Computed values

Ga3Ti3C (Fd-3m) was studied in r2SCAN meta-GGA, where its bulk modulus equals 145 GPa.